First-principles data

| Crystal | Space group | Case | Method | Remark | Result |
|---|---|---|---|---|---|
| CaLa2Zn | P4/mmm, No. 123 | (100) in-plane biaxial strain of +1.6%, no out-of-plane cell relaxation | PET-OMat-S (machine-learned potential) | - | energy relative to the unstrained cell 3.063 meV/atom; mean in-plane stress, positive in tension 0.884 GPa |
| zinc sulphide | P3m1, No. 156 | under +5.4% shear between [0001] and [1-100] | GGA-PBEsol | - | energy relative to the unstrained cell 5.120 meV/atom; shear stress 1.580 GPa |
| magnesium boron nitride | P4/mmm, No. 123 | -2% biaxial strain parallel to (001) | r²SCAN | - | energy relative to the unstrained cell 8.815 meV/atom; mean in-plane stress, positive in tension -6.669 GPa |
| BaCdOSe | P63mc, No. 186 | +1.5% biaxial strain parallel to (0001) | SevenNet-0 (machine-learned potential) | - | energy relative to the unstrained cell 2.744 meV/atom; mean in-plane stress, positive in tension 1.095 GPa |
| Tl2CdZnF6 | P4/mmm, No. 123 | (001) in-plane biaxial strain of +2.4%, no out-of-plane cell relaxation | optB88-vdW | - | energy relative to the unstrained cell 9.984 meV/atom; mean in-plane stress, positive in tension 3.845 GPa |
| MgZn3S3Se | Amm2 | -3% biaxial strain in the (001) plane, other dimensions held | GGA-PBEsol | - | energy relative to the unstrained cell 18.65 meV/atom; mean in-plane stress, positive in tension -5.101 GPa |
| rutile iridium dioxide | - | under +1.12% shear between [100] and [001] | MACE-MPA-0 (machine-learned potential) | - | energy relative to the unstrained cell 0.432 meV/atom; shear stress 1.118 GPa |
| CaGaH5 | P21, No. 4 | (001) in-plane biaxial strain of +3%, no out-of-plane cell relaxation | LDA | - | energy relative to the unstrained cell 4.989 meV/atom; mean in-plane stress, positive in tension 3.014 GPa |
| In2Al2P3As | P-4m2 | +3% uniaxial strain along [110], other dimensions held | PET-MAD-S 1.6 (machine-learned potential) | - | energy relative to the unstrained cell 6.839 meV/atom; uniaxial stress, positive in tension 3.051 GPa |
| ZnGa2SiAs4 | I-42m | +1% biaxial strain in the (100) plane | r²SCAN | - | energy relative to the unstrained cell 1.716 meV/atom; mean in-plane stress, positive in tension 1.227 GPa |
| wurtzite indium(III) phosphide | P63mc, No. 186 | -3% biaxial strain parallel to (10-10) | optB88-vdW | - | energy relative to the unstrained cell 17.67 meV/atom; mean in-plane stress, positive in tension -3.587 GPa |
| hexagonal gallium(III) phosphide | - | +1.5% biaxial strain parallel to (11-20) | GGA-PBEsol | - | energy relative to the unstrained cell 4.859 meV/atom; mean in-plane stress, positive in tension 2.703 GPa |
| Co3CuAl2 | P4mm, No. 99 | -3% biaxial strain parallel to (001) | MACE-MPA-0 (machine-learned potential) | - | energy relative to the unstrained cell 5.518 meV/atom; mean in-plane stress, positive in tension -2.203 GPa |
| HgBe3S3Se | R3m, No. 160 | -2% [11-20] uniaxial strain | r²SCAN | - | energy relative to the unstrained cell 2.425 meV/atom; uniaxial stress, positive in tension -2.247 GPa |
| Al2Tl2SSe3 | P3m1, No. 156 | -1% biaxial strain parallel to (0001) | WC | - | energy relative to the unstrained cell 1.789 meV/atom; mean in-plane stress, positive in tension -1.202 GPa |
| chalcopyrite AgGaS2 | I-42d | -4.5% biaxial strain in the (001) plane | GGA-PBEsol | - | energy relative to the unstrained cell 19.72 meV/atom; mean in-plane stress, positive in tension -3.448 GPa |
| Ge2SiC | Pmm2, No. 25 | -1.5% biaxial strain parallel to (001) | r²SCAN | doubtful: the k-mesh, or the interpolation on it, may be too coarse | energy relative to the unstrained cell 4.848 meV/atom; mean in-plane stress, positive in tension -3.171 GPa |
| W3Te4 | P63/m | +1.5% uniaxial strain along [1-100] | PET-OMat-S (machine-learned potential) | - | energy relative to the unstrained cell 1.775 meV/atom; uniaxial stress, positive in tension 1.463 GPa |
| Se4O9 | R-3, No. 148 | -3% biaxial strain parallel to (0001) | r2SCAN+D3(BJ)-ATM | - | energy relative to the unstrained cell 8.579 meV/atom; mean in-plane stress, positive in tension -4.464 GPa |
| RuCoNiAl3 | P4mm, No. 99 | (001) in-plane biaxial strain of +2%, no out-of-plane cell relaxation | PET-OMat-S (machine-learned potential) | - | energy relative to the unstrained cell 11.28 meV/atom; mean in-plane stress, positive in tension 6.937 GPa |
| ScAl2N3 | I-4m2, No. 119 | -0.75% [100] uniaxial strain | r²SCAN | - | energy relative to the unstrained cell 0.587 meV/atom; uniaxial stress, positive in tension -1.959 GPa |
| Na2CaGeCl6 | R3, No. 146 | -1.5% biaxial strain parallel to (0001) | r²SCAN | - | energy relative to the unstrained cell 1.371 meV/atom; mean in-plane stress, positive in tension -0.575 GPa |
| rock-salt barium telluride | - | +0.75% biaxial strain parallel to (001) | r²SCAN | - | energy relative to the unstrained cell 1.028 meV/atom; mean in-plane stress, positive in tension 0.570 GPa |
| wurtzite beryllia | P63mc, No. 186 | -2% biaxial strain parallel to (10-10) | GGA-PBEsol | - | energy relative to the unstrained cell 9.084 meV/atom; mean in-plane stress, positive in tension -10.43 GPa |
| Sc3InN4 | Cmmm, No. 65 | (001) in-plane biaxial strain of +4.5%, no out-of-plane cell relaxation | PET-MAD-S 1.6 (machine-learned potential) | - | energy relative to the unstrained cell 64.81 meV/atom; mean in-plane stress, positive in tension 18.25 GPa |
| GaAl4P2As3 | I-4m2, No. 119 | -1.5% [110] uniaxial strain | r²SCAN | - | energy relative to the unstrained cell 1.324 meV/atom; uniaxial stress, positive in tension -1.271 GPa |
| BaNbP2O8 | C2/m, No. 12 | +1.5% [100] uniaxial strain | HSE | - | energy relative to the unstrained cell 0.623 meV/atom; uniaxial stress, positive in tension 0.934 GPa |
| foordite (tin niobate) | - | -3.6% [100] uniaxial strain | GGA-PBEsol | - | energy relative to the unstrained cell 6.930 meV/atom; uniaxial stress, positive in tension -4.745 GPa |
| Na2LaScSeS3 | Pm, No. 6 | -1% biaxial strain parallel to (010) | r2SCAN+rVV10 | - | energy relative to the unstrained cell 1.444 meV/atom; mean in-plane stress, positive in tension -1.012 GPa |
| infinite-layer SrCuO2 | P4/mmm | +0.8% biaxial strain in the (001) plane | PET-OMAD-S (machine-learned potential) | - | energy relative to the unstrained cell 1.790 meV/atom; mean in-plane stress, positive in tension 2.744 GPa |
| HgZn2SeTe2 | Imm2, No. 44 | +1% strain along [010], no Poisson relaxation | BEEF-vdW | - | energy relative to the unstrained cell 0.579 meV/atom; uniaxial stress, positive in tension 0.636 GPa |
| In5NP4 | R3m, No. 160 | +3% [0001] uniaxial strain | GFN1-xTB (tight binding) | - | energy relative to the unstrained cell 5.993 meV/atom; uniaxial stress, positive in tension 2.580 GPa |